First-principles data

* Cu2Au [Immm]: DFT-HSE06 theoretical energy gap 0.0 eV
* K3OI [Pm-3m]: DFT (LDA) lowest zone-centre optic mode frequency (negative when imaginary) 75.95 cm^-1
* Ba2CaO6Se [Fm-3m]: PBE0 theoretical energy gap 5.2 eV
* aluminium diboride (AlB2) [P6/mmm]: DFT-PBEsol average volume per atom 8 Å³/atom